When ordered TiMo0.5W0.5Ag3Al3 (Fmmm, no. 69) is calculated with AM05 (remark: doubtful: it includes the strain energy of another functional's geometry), the energy of mixing from TiMoAg3Al3 and TiWAg3Al3 in the Pmmm structure is -0.424 meV/atom.